Calculated properties

| crystal | space group | functional | result |
|---|---|---|---|
| Ag8As | I4/mmm | DFT (r2SCAN) | ε2 at 3 eV excluding the intraband (Drude) term 5.7; ε2 at 5 eV excluding the intraband (Drude) term 4.0 |
| Ba2Mg4InSn3 | P-4m2 | DFT (r2SCAN) | ε2 at 0.5 eV excluding the intraband (Drude) term 15; ε2 at 0.75 eV excluding the intraband (Drude) term 11; ε2 at 1 eV excluding the intraband (Drude) term 12; ε2 at 1.25 eV excluding the intraband (Drude) term 12; ε2 at 1.5 eV excluding the intraband (Drude) term 13; ε2 at 2 eV excluding the intraband (Drude) term 15 |